* ZrHfGeSiO8 (I-4, no. 82): DFT-PBE lattice parameter a 4.832 Å, unit-cell parameter c 10.61 Å, density 6.682 g/cm^3, mean nearest-neighbor separation 1.799 Å